At the r2SCAN meta-GGA level, PuGaF6 (R-3m, no. 166) shows a volume per atom of 18 Å3/atom.
According to r²SCAN+rVV10, C17H14N4S (P21, no. 4) has a volume per atom of 10 Å3/atom.
At the r2SCAN meta-GGA level, Ga2Ni4YCa2 (C2/m, no. 12) shows a volume per atom of 18 Å3/atom.
According to r²SCAN+rVV10, Pb2MgAs2 (Cmc21, no. 36) has a volume per atom of 27 Å3/atom.
According to r2SCAN meta-GGA, SrTbCuSe3 (Cmcm) has a volume per atom of 25 Å3/atom.
According to r2SCAN meta-GGA, GaIn3Ca2 (P3m1, no. 156) has a volume per atom of 26 Å3/atom.
According to r²SCAN+U, MoPa2MnO8 (I-4m2, no. 119) has a volume per atom of 12 Å3/atom.
At the r2SCAN meta-GGA level, Ga4RuNi3La2 (P-4m2, no. 115) shows a volume per atom of 18 Å3/atom.